| Compound | Symmetry | Theory | Theoretical bandgap energy [eV] |
|---|---|---|---|
| silver tin fluoride AgSnF6 | P-1, triclinic | HSE | 2.89 |